Simulation summary

rhombohedral KScO2 in R-3m, hafnium substitutional on scandium (HfSc), 14.3% Hf
functional: DFT (PBEsol)
calculated widest gap in the density of states around EF: 3.744 eV
calculated occupied-unoccupied gap: 0.000 eV

InGaNAs in P3m1, (11-20) surface, 7.6 Å film
functional: PET-OMAD-S (machine-learned potential)
γ_surf: 0.54 J m⁻²

orthorhombic Sn3ZnO4 in Amm2
functional: PBE+D3(BJ)
hole effective mass (harmonic mean over directions): 0.778 m₀
polycrystalline shear modulus in the Voigt-Reuss-Hill approximation: 20.64 GPa
Young's modulus E in the Hill approximation: 51.69 GPa
polycrystalline Poisson's ratio ν (Hill average): 0.252

trigonal MgPb2Br6 in P-31m
functional: DFT (r2SCAN)
enthalpy of formation: -1.34 eV atom⁻¹